Calculated properties

a calculation of masses (PBEsol's bands fitted to HSE06's, with spin-orbit coupling) run on MoS2 (P63/mmc) finished: assured Nv*K* for holes (HSE06) = 1, assured hole density-of-states effective mass (HSE06) = 0.62 m_0
a calculation of masses (PBEsol's bands fitted to HSE06's, with spin-orbit coupling) run on ZrCl2 (P63/mmc) finished: assured Nv*K* for holes (HSE06) = 3.6, assured hole density-of-states effective mass (HSE06) = 1.50 m_0
a calculation of masses (PBEsol's bands fitted to HSE06's, with spin-orbit coupling only for holes) run on CsCaICl2 (Cmcm), carriers: both finished: assured Nv*K* for holes (HSE06) = 4.6, min[E_VB1(k) − E_VB2(k)] for the top two valence bands near the VBM (HSE06) = 0.00 eV